Computed values

Within r2SCAN, F6Na4Pb (space group Cmcm) is found to have a Pb 6s electron count per atom (filled states) of 1.9, a VBM-referenced center of mass of the occupied Pb 6s partial DOS of -4.38 eV, a Pb 6p electron count per atom (filled states) of 0.7, a VBM-referenced center of mass of the occupied Pb 6p partial DOS of -3.03 eV, a F 2p electron count per atom (filled states) of 5.8 and a VBM-referenced center of mass of the occupied F 2p partial DOS of -1.94 eV.